Al3Cu2Pt in P4/mmm was studied in OFR2, where its mean atomic volume equals 13.4 Å³ per atom.

Within PBEsol, AsIn6P5 in P31m is found to have a theoretical direct band gap of 0.461 eV.

Al4As2CdP2S in Pm (+1.5% biaxial strain in the (001) plane, other dimensions held) was studied in HSEsol, where its theoretical direct band gap equals 2.291 eV.

ordered VTa0.5Nb0.5O4 in Pnc2 (at 12 GPa) was studied in LDA, where its near-Fermi-level density of states (DOS, window half-width ≈ 0.4 eV) equals 0.462 states/eV per atom, its spin polarization near the Fermi level equals 19.25 % and its highest spin magnetic moment among all atomic sites equals 1.397 μB.